First-principles data

1. hafnium zirconium nitride (Hf4Zr3N8) (No. 12): r2SCAN meta-GGA relative width of the superconducting gap distribution on the Fermi surface (r2SCAN functional) 78 %, clean-limit coherence length (r2SCAN) 256 nm, clean-limit London penetration depth (r2SCAN) 41 nm, electron–phonon coupling constant times mean square phonon energy in r2SCAN 997 meV², logarithmic average phonon frequency ω_log in r2SCAN 31.6 meV